DFT results

GaAlO$_3$ (space group Cm), neutral vacancy on the O sublattice (VO) (next to 1 Al and 3 Ga), 30-atom cell, from the pure elements
functional: MACE-MPA-0 (machine-learned potential)
formation enthalpy: 5.48 eV

GaAl$_6$P$_7$ (space group Cm), neutral vacancy on the P sublattice (VP) (site 3 of 7), 42-atom cell, from the pure elements
functional: PBEsol+D3
remark: doubtful: it includes the strain energy of another functional's geometry
formation enthalpy: 3.98 eV

GeSiO$_4$ (space group I4$_1$md), neutral Si on the Ge site (SiGe), 48-atom cell, from the pure elements
functional: PET-OMat-S+D3(BJ) (machine-learned potential)
formation enthalpy: -3.02 eV

GeSi$_4$C$_4$Sn (space group Cm), neutral Ge on the C site (GeC) (site 3 of 4), 30-atom cell, from the pure elements
functional: PBE+D3(BJ)
remark: doubtful: it includes the strain energy of another functional's geometry
formation enthalpy: 3.73 eV

indium triphosphide (space group R$\bar{3}$m), neutral P interstitial (P$_\text{i}$), 32-atom cell, In-rich
functional: r2SCAN
remark: doubtful: it includes the strain energy of another functional's geometry
formation enthalpy: 2.42 eV

TaNb2C3 (space group P2/m), neutral H interstitial, 24-atom cell, from the pure elements
functional: PBEsol
formation enthalpy: 1.68 eV

MnP$_2$GeSe$_6$, neutral Se on the P site (SeP) in a sheet, 30-atom cell, from the pure elements
functional: PBE
remark: doubtful: it includes the strain energy of another functional's geometry
formation enthalpy: 1.75 eV

Ti$_2$N$_2$ClBr (space group R3m), neutral vacancy on the Ti sublattice (VTi) (site 2 of 2), 24-atom cell, from the pure elements
functional: PBE+D3(BJ)
formation enthalpy: 10.38 eV

delafossite copper aluminum oxide (space group R$\bar{3}$m), neutral Cu on the Al site (CuAl), under +0.8% of biaxial strain in the (0001) plane, 28-atom cell, from the pure elements
functional: PBEsol
formation enthalpy: 6.39 eV

Mg$_4$AlNbO$_8$ (space group I$\bar{4}$), neutral vacancy on the Mg sublattice (VMg), 28-atom cell, from the pure elements
functional: PET-OMat-S (machine-learned potential)
formation enthalpy: 7.77 eV

BiSbS$_3$ (space group Cm), neutral vacancy on the Sb sublattice (VSb) (5-fold site), 30-atom cell, from the pure elements
functional: SevenNet-0+D3(BJ) (machine-learned potential)
formation enthalpy: 1.14 eV

SnSi$_4$C$_5$ (space group R3m), neutral vacancy on the Si sublattice (VSi) (site 2 of 4), 30-atom cell, from the pure elements
functional: PBEsol
formation enthalpy: 7.74 eV

Mg2CdZn3O6 (space group P3m1), neutral O vacancy (site 4 of 6), 36-atom cell, from the pure elements
functional: LDA
remark: doubtful: it includes the strain energy of another functional's geometry
formation enthalpy: 4.62 eV

SmY (space group P$\bar{6}$m2), neutral vacancy on the Y sublattice (VY) (site 1 of 2), 32-atom cell, Sm-rich
functional: PBEsol
formation enthalpy: 1.82 eV

α-tin monoxide, neutral vacancy on the Sn sublattice (VSn), under +0.5% of biaxial strain in the (001) plane, 32-atom cell, O-rich
functional: SevenNet-l3i5 (machine-learned potential)
remark: doubtful: it includes the strain energy of another functional's geometry
formation enthalpy: -1.17 eV

PtPdSi (space group F$\bar{4}$3m), neutral Si interstitial (Si$_\text{i}$), 24-atom cell, from the pure elements
functional: rev-vdW-DF2
remark: doubtful: it includes the strain energy of another functional's geometry
formation enthalpy: 1.62 eV

Hf$_2$ZrTiO$_8$ (space group I$\bar{4}$2m), neutral vacancy on the O sublattice (VO) (4-fold site), 24-atom cell, from the pure elements
functional: LAK
remark: doubtful: it includes the strain energy of another functional's geometry
formation enthalpy: 5.98 eV

Sn$_5$Si$_7$ (space group P1), neutral Cu interstitial defect (Cu$_\text{i}$), 24-atom cell, Sn-rich
functional: PET-MAD-S 1.6 (machine-learned potential)
formation enthalpy: 1.21 eV

Sb4S3Te3 (space group P1), neutral S-on-Sb antisite (next to 2 S and 4 Te), 40-atom cell, from the pure elements
functional: MACE-MPA-0+D3(BJ) (machine-learned potential)
formation enthalpy: 0.93 eV

AgTa2Sb3 (space group P-4m2), neutral Sb vacancy (8-fold site), 24-atom cell, from the pure elements
functional: rVV10
remark: doubtful: it includes the strain energy of another functional's geometry
formation enthalpy: 1.59 eV

HfTa$_3$WC$_5$ (space group Cm), neutral vacancy on the C sublattice (VC) (site 4 of 5), 30-atom cell, from the pure elements
functional: rev-vdW-DF2
remark: doubtful: it includes the strain energy of another functional's geometry
formation enthalpy: -0.36 eV

Ni$_4$GeSi$_3$ (space group Pm), neutral vacancy on the Si sublattice (VSi) (next to 6 Ni and 2 Si), 32-atom cell, from the pure elements
functional: PBE
formation enthalpy: 1.92 eV

YAl$_2$N$_3$ (space group Cmc2$_1$), neutral vacancy on the N sublattice (VN) (3-fold site), 36-atom cell, from the pure elements
functional: PET-OMat-S (machine-learned potential)
formation enthalpy: 3.74 eV

LaCuSb$_2$ (space group P4/nmm), neutral vacancy on the La sublattice (VLa), 32-atom cell, from the pure elements
functional: PET-MAD-S 1.6 (machine-learned potential)
formation enthalpy: 4.29 eV

MoCoSi (space group F-43m), neutral Si vacancy, 24-atom cell, from the pure elements
functional: MACE-MPA-0 (machine-learned potential)
formation enthalpy: 3.19 eV

Mg$_4$SnSi$_3$N$_8$ (space group P$\bar{4}$), neutral vacancy on the N sublattice (VN) (next to 1 Si), 32-atom cell, from the pure elements
functional: MACE-MPA-0 (machine-learned potential)
formation enthalpy: 2.57 eV

In$_2$AlGaAs$_3$Sb (space group Pm), neutral vacancy on the Sb sublattice (VSb), 32-atom cell, from the pure elements
functional: PBEsol
remark: doubtful: it includes the strain energy of another functional's geometry
formation enthalpy: 1.82 eV

GaAl$_3$O$_6$ (space group R3), neutral vacancy on the Al sublattice (VAl) (site 3 of 3), 40-atom cell, from the pure elements
functional: PBE
remark: doubtful: it includes the strain energy of another functional's geometry
formation enthalpy: 11.75 eV

CdHgS$_2$ (space group Cm), neutral vacancy on the S sublattice (VS) (next to 1 Cd and 3 Hg), under -2.4% of biaxial strain in the (10-10) plane, 32-atom cell, from the pure elements
functional: PBEsol
formation enthalpy: 1.31 eV

Si$_2$SnGeO$_8$ (space group Cmm2), neutral vacancy on the Si sublattice (VSi) (site 1 of 2), 24-atom cell, from the pure elements
functional: r2SCAN
formation enthalpy: 14.55 eV

ZrTa$_2$C$_3$ (space group P$\bar{3}$m1), neutral vacancy on the C sublattice (VC) (next to 3 Ta and 3 Zr), 24-atom cell, from the pure elements
functional: PET-MAD-S 1.6 (machine-learned potential)
formation enthalpy: 1.30 eV

K3TaNb2O9 (space group Amm2), neutral H interstitial, 30-atom cell, from the pure elements
functional: MACE-MPA-0+D3(BJ) (machine-learned potential)
formation enthalpy: -0.08 eV